r²SCAN+U predicts that trigonal V₂In₄Fe₈CaO₂₄ [P3̄m1, #164] has a spin-spiral stabilization energy relative to the most stable collinear configuration of 11.3 meV per magnetic atom, a spin rotation per unit length along the spiral propagation direction of 361 ° per nm, a spin-spiral period of 10 Å and a canting angle from collinear alignment of the spin spiral's closest spins that rotate relative to each other of 60 °. r²SCAN+rVV10 gives monoclinic ZrCuSbO₅ [P2₁/c, #14] a volume per atom of 12 Å^3/atom.